Computed values

[MACE-MPA-0+D3(BJ) (machine-learned potential)] PtRb2 (Fm-3m): lowest ω_opt(Γ) (< 0 if imaginary) = 68.24 cm⁻¹
[hybrid DFT (HSE06)] Cu2CaSiP (I4mm): elastic constant C33 = 198.1 GPa, elastic constant C44 = 78.33 GPa, νH = 0.209, polycrystalline longitudinal sound velocity = 6.219 km/s, transverse acoustic velocity vT in polycrystalline form = 3.770 km/s, Debye temperature (elastic) = 492.8 K